Computed values

We ran PBEsol ΔSCF on r²SCAN+rVV10 geometries on a surface Hf atom (bonded to 7 O; 1.5 Å below the adsorbate-free surface's top heavy atom) beside the adsorbed product of the step O-H* + SiMe3(NMe2) → O-SiMe3* + HNMe2 on (-111)-oriented monoclinic HfO2 after surface hydroxylation (2.3 × 10¹⁴ terminal and 2.3 × 10¹⁴ bridging OH groups/cm²) (0.76 nm⁻² coverage) (remark: its lab check passed, but had no case like this; the product may have lower forms; less sure for a transition metal in a compound) and found that its Hf 4f7/2 core-level shift with respect to the substrate line is 0.30 eV.